N at the Σ9 (221)[1-10] symmetric tilt grain boundary in fcc Rh, solute coverage 1.15 atoms/nm² | r2SCAN (remark: this method missed its lab check) | segregation energy from its most stable site in bulk Rh (negative if bound) (most stable site): -1.09 eV